DFT results

| crystal | theory | remark | result |
|---|---|---|---|
| 4H SiC(10-10)/RbHoO2(0001) | r2SCAN+rVV10 | - | work of separation 0.45 J/m²; shortest distance across 3.46 Å; interface dipole 3.48 eV |
| orthorhombic perovskite BaTiO3(010)/trigonal Si3N4(10-10) | r2SCAN+rVV10 | - | work of separation 2.75 J/m²; shortest distance across 1.67 Å; interface dipole -3.22 eV |
| K(110)–Hf-terminated aluminium diboride-structured HfB2(0001) interface | r2SCAN+rVV10 | - | work of separation 1.15 J/m²; work of adhesion (at most twice the metal's surface energy) 0.26 J/m²; contact angle 0 degrees; spacing 3.41 Å |
| Ti4O5(101)/Sb2Te3(0001) | r2SCAN+rVV10 | this method failed a lab check: work of separation | work of separation 2.26 J/m² |
| GdAlO3(100)/ZnTiO3(10-14) | r2SCAN+rVV10 | - | work of separation 2.17 J/m²; shortest distance across 1.93 Å; interface dipole -0.34 eV |
| TaB2(10-11)/TaAs2(10-1) | r2SCAN+rVV10 | - | work of separation 1.38 J/m²; shortest distance across 2.07 Å; contact potential -0.57 eV |
| Fm-3m Ni(100) on Fm-3m ZrB12(100) | r2SCAN+rVV10 | - | work of separation 4.41 J/m²; shortest distance across 2.04 Å; contact potential 1.11 eV |
| TiSe(10-10)/monoclinic HfO2(11-1) | r2SCAN+rVV10 | this method failed a lab check: work of separation | work of separation 1.04 J/m² |
| double-layer Bi2Te2S | r2SCAN+rVV10 | this method failed a lab check: work of separation | work of separation 0.289 J/m² |
| InGaSb2(112) [zincblende (110)]/t-HfO2(100) | r2SCAN+rVV10 | - | work of separation 0.84 J/m²; shortest distance across 1.82 Å; interface dipole 1.31 eV |
| Pm-3m Ti3InN(110) on I4/m Nb5Se4(100) | r2SCAN+rVV10 | - | work of separation 2.18 J/m²; shortest distance across 2.55 Å; contact potential -0.57 eV |
| F-43m HfPdSn(110) on F-43m SiC(110) | r2SCAN+rVV10 | - | work of separation 3.07 J/m²; shortest distance across 2.18 Å; interface dipole -0.81 eV |
| AlGaAs2(100) [zincblende (110)]/BaTi2O5(10-1) | r2SCAN+rVV10 | - | work of separation 1.30 J/m²; shortest distance across 1.81 Å; interface dipole 0.94 eV |
| NbIr3(110)/Ga(001) | r2SCAN+rVV10 | - | work of separation 4.26 J/m²; shortest distance across 2.45 Å; contact potential 0.44 eV |
| Ti3AlC2(0001)/BaAl2O4(0001) | r2SCAN+rVV10 | this method failed a lab check: work of separation | work of separation 2.26 J/m² |
| double-layer VC4O4F(H2O)2 | r2SCAN+rVV10 | - | work of separation 0.391 J/m²; shear stiffness 45.9 GPa/nm; gap between the layers' outermost nuclei 0.373 Å |